HSE06 (relaxed in HSE06) run on F-doped amorphous In-Zn-O (one F_O, In:Zn = 1:2), at an O site originally bonded to Zn at 1.88 Å, In at 2.03 Å, In at 2.05 Å (remark: a learned potential made the glass; not checked against measurements; one site in one model) finished: (+/-) transition level below the conduction band = -0.41 eV
B2GP-PLYP-D3(BJ)//ωB97X-D3(BJ) run on gas-phase dissociative ionization e⁻ + Ir(hfac)(CO) → Ir(CO) + hfac⁺ (rearranged) + 2 e⁻, hfac: hexafluoroacetylacetonato (remark: not checked against measurements) finished: thermochemical onset at 0 K = 13.87 eV
DFT (PBEsol) run on beta-Si3N4 (P63/m), C migration by the interstitial mechanism, path: the lowest for long-range travel along one line, charge -2 (remark: not checked against measurements) finished: diffusion energy barrier = 1.69 eV, activation volume for migration (positive when the barrier increases with pressure) = -1.6 Å^3, biaxial strain sensitivity of the activation energy for migration, (001) plane, tension positive = 47 meV/%, (∂E_m/∂ε)_min over orientations, uniaxial stress along [100], tension positive = -166 meV/%, maximum strain derivative of the migration barrier over orientations, uniaxial stress along [100] (tensile strain positive) = 141 meV/%
harmonic transition-state theory on RPBE//rev-vdW-DF2 run on cyclo[CH(SiI₃)CHCHCHCH](a) → Cp(a) + SiI₃(a) step on a CoSi(100) slab with mixed Co–Si termination finished: log10(k_f/s⁻¹) at 200 °C = 7.6, log10(k_f/s⁻¹) at 300 °C = 8.7, log10(k_f/s⁻¹) at 400 °C = 9.4, log10 of the reverse rate constant in s⁻¹ at 300 °C, per site at unit coverages = -4.3, log10 of the reactive sticking probability at 300 °C = -8.8
TASK on r2SCAN geometries run on GaN (P63mc) at a doping level of 2.7×10²¹ cm⁻³ (6.25% substitution of Ga by Mg), periodic array of neutral dopants, at the undoped r2SCAN lattice, no spin-orbit coupling (remark: the same calculation in HSE06 missed its lab check; the Fermi level is uncertain) finished: blue shift of the absorption edge = 0.343 eV
r2SCAN+rVV10 run on Pd adatom on Pd(1 ML)/Ru(0001), pseudomorphic (remark: the added element's arrangement is assumed) finished: minimum adatom–Pd distance in the ground-state adsorption geometry = 2.60 Å, height h at the preferred adsorption site, above the top atom of the clean surface = 2.04 Å, Bader charge at the lowest-energy site = 0.00 e, magnitude of the adatom's Hirshfeld magnetic moment (spin only) at the lowest-energy site = 0.00 Bohr magnetons, hcp−fcc hollow-site energy difference = 0.008 eV
binary-encounter-Bethe (BEB) theory on Hartree-Fock orbitals with an ωB97M-V threshold run on gaseous SO2Br2, name: dibromodioxosulfur (remark: not checked against measurements) finished: total electron-impact ionization cross section at 12 eV = 0.0769 Å², total electron-impact ionization cross section at 15 eV = 1.09 Å², total electron-impact ionization cross section at 20 eV = 3.54 Å², total electron-impact ionization cross section at 30 eV = 7.29 Å², total electron-impact ionization cross section at 50 eV = 10.6 Å², total electron-impact ionization cross section at 70 eV = 11.5 Å²
rev-vdW-DF2//r2SCAN+rVV10 run on amorphous InGaZnO4 with 6.9 OH per nm², reaction MoO2Cl2 → MoO2Cl* + Cl* at a full inhibitor layer of butanethiol (bound by BuSH + OH* → C4H9S* + H2O; 5.2 per nm²), less one molecule per cell,, 1.16 nm² cell (remark: not checked against measurements; one patch of a glass that a learned potential made; the slab has a lower form; the top may be a constrained point on the way into the layer) finished: TS energy relative to separated reactants = -0.36 eV